Simulation summary

- C2GaInMn6 in Fm-3m, cubic, -1% uniaxial strain along [001]: DFT-PBEsol (remark: without LO-TO splitting) highest phonon wavenumber at q = 0 (without LO–TO splitting) 743 cm⁻¹